Computed values

Q: What does r²SCAN+rVV10 give for tetragonal Cu2WTe4 (P-42m)?
A: The electron effective mass for density of states calculations is 1.7 m0, the effective density of states for electrons at T = 300 K is 5.5e+19 cm⁻³, the energy of the next conduction band above the lowest one is 0.53 eV, the hole effective mass mh* is 0.61 m0, the hole DOS effective mass is 1.0 m0 and the effective DOS Nv (T = 300 K) is 2.7e+19 cm⁻³.

Q: What does r2SCAN meta-GGA give for tetragonal Ag2BeGeS4 (I-4)?
A: The electron effective mass for density of states calculations is 0.25 m0, the effective density of states for electrons at T = 300 K is 3.1e+18 cm⁻³, the energy of the next conduction band above the lowest one is 0.92 eV, the hole effective mass mh* is 1.4 m0, the hole DOS effective mass is 3.5 m0 and the effective DOS Nv (T = 300 K) is 1.6e+20 cm⁻³.